Crystal  System  Functional  Remark  Result
an O vacancy near the interface of SiO2 on Si(111)  2.5 Å into the amorphous SiO2 from interface 2, at a site bonded to 2 Si  r²SCAN  one site in one model; a metastable level in HSE06; the carrier is trapped on other atoms nearby; its rebonding leaves an atom further out short of a bond; the defect moves or rebonds away from this site; the same calculation in HSE06 missed its lab check  thermodynamic charge-state transition energy (+2/+1) from the top of the silicon valence band 0.20 eV
substitutional N on the Si site with added H near the HfO2/Si(001) interface  8.2 Å from the bottom HfO2/Si(001) interface (interface 2), on the Si side  r²SCAN  one site in one model; one charge is only metastable; the same calculation in HSE06 missed its lab check  thermodynamic charge-state transition energy (+2/+1) from the top of the silicon valence band -0.44 eV
substitutional N on the Si site with added H near the Si4O5N2/Si(001) interface  2.1 angstroms inside the silicon from interface 1  r²SCAN  one site in one model; one charge is only metastable; the passivant doesn't stay bonded at the defect; includes a wider rearrangement of the stack; the same calculation in HSE06 missed its lab check  thermodynamic charge-state transition energy (+1/0) from the top of the silicon valence band -0.99 eV
missing N atom near the interface of a Si3N4 film on Si(001)  layer: amorphous Si3N4, distance from interface 2: 2.3 Å, bonded atoms: 3 Si  TASK  one site in one model; includes a wider rearrangement of the stack; the carrier is trapped on other atoms nearby; its rebonding leaves an atom further out short of a bond; the same calculation in HSE06 missed its lab check  thermodynamic charge-state transition energy (+1/0) from the top of the silicon valence band 0.50 eV; thermodynamic charge-state transition energy (0/-1) from the top of the silicon valence band 0.67 eV
interstitial H near the interfaces of the Hf0.5Zr0.5O2/SiO2 stack on Si(001)  interface 2 (first one between SiO2 and Hf0.5Zr0.5O2), 1.7 Å into a-SiO2, bonded to 1 O (charge +1) or 2 Hf (charge -1)  HISS  one site in one model; one charge is only metastable; the same calculation in HSE06 missed its lab check  thermodynamic charge-state transition energy (+1/0) from the top of the silicon valence band 2.99 eV
H interstitial close to the Si(001)/Si2N2O interface  2.7 Å into Si, measured from interface 1, 1 N bonds (q = +1), 1 Si bonds (q = -1)  HISS  one site in one model; a metastable level in HSE06; the same calculation in HSE06 missed its lab check  thermodynamic charge-state transition energy (0/-1) from the top of the silicon valence band 0.97 eV
missing O atom near the interface of a HfSiO4 film on Si(001)  Si(001)/a-HfSiO4, lower interface (#2), 2.9 Å into the HfSiO4, bonded to 3 Hf  TASK  one site in one model; a metastable level in HSE06; includes a wider rearrangement of the stack; the carrier is trapped on other atoms nearby; not converged with the cell's size; a lower structure may be missing; the same calculation in HSE06 missed its lab check  thermodynamic charge-state transition energy (+2/+1) from the top of the silicon valence band 0.87 eV
H interstitial close to the Si(001)/Al2O3 interface  0.2 Å into the amorphous Al2O3 from interface 1, the upper (001) face of Si against Al2O3, bonded to 1 O at charge +1, bonded to 1 Si at charge -1  HISS  one site in one model; includes a wider rearrangement of the stack; not converged with the cell's size; its depth differs with its charge; the same calculation in HSE06 missed its lab check  thermodynamic charge-state transition energy (+1/-1) from the top of the silicon valence band 0.96 eV